1. ReMnIr6 (P4/mmm): DFT-r2SCAN largest atom-resolved magnetic moment 3.68 μ_B, magnetisation μ_0M 0.00 T, abs(P(E_F)) 0.00 %, magnetic energy difference ΔE = E_other − E_FM (lowest-energy other order) -27 meV per magnetic atom